DFT results

## the gas-phase dissociative ionization e⁻ + FeCp(OH) → FeCp⁺ + OH + 2 e⁻
B2GP-PLYP-D3(BJ)//ωB97X-D3(BJ) results
remark: not checked against measurements
thermochemical threshold energy at 0 K: 11.16 eV

## amorphous In-Ga-Zn oxide (In:Ga:Zn = 5:1:3), O atom (bonded to 4 In; 3.36 Å from the defect) at interstitial H (charge +1; as a hydroxyl; nearest metals Zn at 2.3 Å, In at 2.6 Å, In at 2.7 Å, In at 2.7 Å and Zn at 3.0 Å)
LAK on r²SCAN geometries results
remark: such values missed their lab check; a learned potential made the glass
quadrupole coupling C_Q of ¹⁷O: -1.51 MHz

## AlCl on the mixed aluminum/nickel-terminated NiAl (110) surface
optB88-vdW//rev-vdW-DF2 results
remark: the same calculation in rev-vdW-DF2 missed its lab check on binding energies
harmonic free energy of adsorption at 10 Pa (200 °C): -1.08 eV
harmonic free energy of adsorption at 10 Pa (300 °C): -0.85 eV
harmonic free energy of adsorption at 10 Pa (400 °C): -0.62 eV

## O(2×1)/Mo(110) with threefold-hollow adsorption at θ_O = 0.5, intact adsorbed CoCp(CO)2, adsorbed at an areal density of 0.89/nm²
r²SCAN on r²SCAN+rVV10 geometries results
work function with the adsorbate: 4.32 eV

## Al7BN8 (space group No. 8), H_N, ordered alloy, lattice site 2a, coordination shell B ×1, Al ×3 at avg. 1.83 Å, μ_i = μ_i(pure element)
rev-vdW-DF2 with HSE06 band edges results
remark: not checked against measurements
formation energy with Fermi level in mid gap: 3.71 eV
most stable charge with Fermi level in mid gap: 2 e

## clean TiN(100), Si atom (bonded to O and 3 C) of intact adsorbed SiMe3(OEt), adsorbed at an areal density of 0.86/nm²
r²SCAN+rVV10 results
bond length Si-O: 1.69 Å
shortest bond length Si-C: 1.86 Å
longest bond length Si-C: 1.87 Å
height above the adsorbate-free surface's top heavy atom: 3.3 Å

## β-Si3N4(0001) termination carrying 6.0 NH2 + 6.0 NH per nm², Sn atom (in C6H18N3Sn; bonded to 3 N, and to N of the surface) of the adsorbed product of the step N-H* + Sn(NMe2)4 → N-Sn(NMe2)3* + HNMe2, adsorbed at an areal density of 0.67/nm²
r²SCAN ΔSCF on r²SCAN+rVV10 geometries results
remark: its lab check passed, but had no case like this; its calibration, in a metal, may not carry over; the product may have lower forms
core-level Sn 3d5/2 binding energy (from the vacuum level of the adsorbate-free surface, calibrated to one measured line): 490.61 eV

## amorphous InGaZnO4 (cooled at 270 K/ps), Zn atom (bonded to 4 O at 1.86 to 2.15 Å), defect-free, quenched sample 2
LAK on r²SCAN geometries results
remark: such values missed their lab check; a learned potential made the glass
quadrupole coupling C_Q of ⁶⁷Zn: 31.6 MHz

## Ir(111), with a quarter layer of O in fcc hollows (2×2), C atom (in C10H10Co2O4; bonded to O and Co, and to Ir of the surface) of reacted dicobalt hexacarbonyl tert-butylacetylene (split into C10H10Co2O4 (on Ir), CO (on Ir and O) and CO2 (with O from the slab, with no bond to the surface)), coverage 0.98 per nm²
PBEsol ΔSCF on r²SCAN+rVV10 geometries results
remark: not checked against measurements; other products may be lower
core-level C 1s binding-energy shift (relative to C bonded to O and Co in gaseous CCTBA, after adding the adsorbate-free surface's work function): -1.70 eV

## LaPt2B2C (space group No. 139), after r2SCAN structural relaxation
r2SCAN meta-GGA results
mean Fermi velocity: 6.25 ×10⁵ m/s

## amorphous In-Ga-O with In:Ga = 3:1, O atom (bonded to 2 In and 1 Ga at 1.86 to 2.17 Å), no defects, quench #4
LAK on r²SCAN geometries results
remark: such values missed their lab check; a learned potential made the glass
quadrupole coupling C_Q of ¹⁷O: 5.29 MHz

## KNbO3 in its perovskite form, Cm-symmetry film with -1% equibiaxial strain in the (001) plane
DFT (PBEsol) results
remark: not checked against measurements; functionals give different space groups
strain energy relative to the stress-free cell: 4.9 meV per formula unit
mean in-plane stress (positive if tensile): -1.4 GPa